Formula; lab value; Theory; Remark; top zone-centre optical mode [cm^-1]
diamond-cubic Ge; highest zone-centre phonon 301 cm⁻¹ (diamond type, Raman scattering); GFN1-xTB (tight binding); without LO-TO splitting; 228